Simulation summary

finite-field PBEsol gives those unreacted O-H bonds that were held in place (7 per cell) around the step O-H* + ZnEt2 → O-ZnEt* + C2H6 on amorphous InGaZnO₄ slab bearing 6.9 OH per square nanometer of surface (in-plane cell area of 1.2 nm²) (remark: not checked against measurements; one small patch, and a learned potential made the glass; the product may have lower forms; each bond is taken as a local mode) a summed infrared intensity of their stretches (after the step, field normal to the surface) of 47 km/mol.
finite-field PBEsol gives those unreacted Si-H bonds that were held in place (9 per cell) around the step H* + H* → H2(g) (at two bonded surface atoms (Si-H and Ge-H)) on H/Si(110) (in-plane cell area of 1.3 nm²) (remark: not checked against measurements; each bond is taken as a local mode) a summed infrared intensity of their stretches (before the step, field normal to the surface) of 69 km/mol.
finite-field PBEsol gives those unreacted O-H bonds that were held in place (16 per cell) around the step O-H* + Si(nPr)Cl3 → O-Si(nPr)Cl2* + HCl on hydroxylated α-Al2O3(0001), with 15.3 bridging OH per nm² (1.4 nm² cell) (remark: not checked against measurements; each bond is taken as a local mode) a summed infrared intensity of their stretches (before the step, field normal to the surface) of 85 km/mol.